Computed values

With r²SCAN, we obtain for ReMoTe4 [P-6m2] a density of states within about 0.2 eV of the Fermi level of 0.318 states/eV per atom, a spin polarisation near the Fermi level of 77.72 % and a largest spin moment on one atom of 1.006 μB.
With LDA, we obtain for MoTiN [I-4m2] a density of states within about 0.2 eV of the Fermi level of 0.503 states/eV per atom.
With GGA-PBEsol, we obtain for IrTiO4 [Cmmm] (uniaxial ε_[001] = +1.5%, ε⊥ = 0) a density of states within about 0.2 eV of the Fermi level of 0.381 states/eV per atom and an energy relative to the unstrained cell of 3.768 meV/atom.
With GGA-PBE, we obtain for TaBiBa2O6 [P4/mmm] (at p = 16 GPa) a density of states within about 0.2 eV of the Fermi level of 0.114 states/eV per atom.